compound	functional	remark	result
a single Cr adatom at a B step (with a triangular microfacet) of Rh(111)	r2SCAN+rVV10	this method missed its lab check on barriers; the slab's magnetism may be an artefact	hopping barrier on the upper terrace 0.117 eV; hopping barrier along the step's foot 0.313 eV; barrier for descending the step by a hop, from its upper edge 0.556 eV; Ehrlich-Schwoebel barrier by a hop (descent saddle less terrace saddle) 0.533 eV; barrier for descending the step by exchange, from its upper edge 0.440 eV; Ehrlich-Schwoebel barrier by exchange (descent saddle less terrace saddle) 0.416 eV
one Al adatom at the triangular-microfaceted B step of the Ir(111) surface	RPBE	the same calculation in r2SCAN+rVV10 missed its lab check on barriers	hopping barrier on the upper terrace 0.244 eV; hopping barrier along the step's foot 0.246 eV; barrier for descending the step by a hop, from its upper edge 0.282 eV; Ehrlich-Schwoebel barrier by a hop (descent saddle less terrace saddle) 0.040 eV; barrier for descending the step by exchange, from its upper edge 0.660 eV; Ehrlich-Schwoebel barrier by exchange (descent saddle less terrace saddle) 0.418 eV
one Au adatom at the triangular-microfaceted B step of the Pd(111) surface	RPBE	the same calculation in r2SCAN+rVV10 missed its lab check on barriers; the slab's magnetism may be an artefact	hopping barrier on the upper terrace 0.103 eV; hopping barrier along the step's foot 0.390 eV; barrier for descending the step by a hop, from its upper edge 0.369 eV; Ehrlich-Schwoebel barrier by a hop (descent saddle less terrace saddle) 0.213 eV; barrier for descending the step by exchange, from its upper edge 0.399 eV; Ehrlich-Schwoebel barrier by exchange (descent saddle less terrace saddle) 0.243 eV
Co monomer at an A step (square microfacet) on Os(0001)	r2SCAN+rVV10	this method missed its lab check on barriers	hopping barrier on the upper terrace 0.240 eV; hopping barrier along the step's foot 0.883 eV; barrier for descending the step by a hop, from its upper edge 0.370 eV; Ehrlich-Schwoebel barrier by a hop (descent saddle less terrace saddle) 0.132 eV
isolated Ti adatom at a close-packed step edge of Al(100)	r2SCAN+rVV10	this method missed its lab check on barriers; the adatom is metastable, as it's lower once it enters or rearranges the surface; it may sink or react before it hops	hopping barrier on the upper terrace 0.463 eV; hopping barrier along the step's foot 0.261 eV; barrier for descending the step by a hop, from its upper edge 1.344 eV; Ehrlich-Schwoebel barrier by a hop (descent saddle less terrace saddle) 0.784 eV; barrier for descending the step by exchange, from its upper edge 0.318 eV; Ehrlich-Schwoebel barrier by exchange (descent saddle less terrace saddle) -0.242 eV
a single In adatom at an A step (with a square microfacet) of Au(111)	PBEsol	the same calculation in r2SCAN+rVV10 missed its lab check on barriers	hopping barrier on the upper terrace 0.075 eV; hopping barrier along the step's foot 0.307 eV; barrier for descending the step by a hop, from its upper edge 0.124 eV; Ehrlich-Schwoebel barrier by a hop (descent saddle less terrace saddle) 0.025 eV; barrier for descending the step by exchange, from its upper edge 0.145 eV; Ehrlich-Schwoebel barrier by exchange (descent saddle less terrace saddle) 0.046 eV
a single Nb adatom at a close-packed step of Ag(100)	RPBE	the same calculation in r2SCAN+rVV10 missed its lab check on barriers; the adatom is metastable, as it's lower once it enters or rearranges the surface	hopping barrier on the upper terrace 0.581 eV; hopping barrier along the step's foot 0.337 eV; barrier for descending the step by a hop, from its upper edge 0.927 eV; Ehrlich-Schwoebel barrier by a hop (descent saddle less terrace saddle) 0.385 eV; barrier for descending the step by exchange, from its upper edge 0.229 eV; Ehrlich-Schwoebel barrier by exchange (descent saddle less terrace saddle) -0.313 eV
Bi monomer at an A step (square microfacet) on Ti(0001)	r2SCAN+rVV10	this method missed its lab check on barriers	hopping barrier on the upper terrace 0.043 eV; hopping barrier along the step's foot 0.217 eV; barrier for descending the step by a hop, from its upper edge 1.000 eV; Ehrlich-Schwoebel barrier by a hop (descent saddle less terrace saddle) 0.853 eV; barrier for descending the step by exchange, from its upper edge 0.206 eV; Ehrlich-Schwoebel barrier by exchange (descent saddle less terrace saddle) 0.059 eV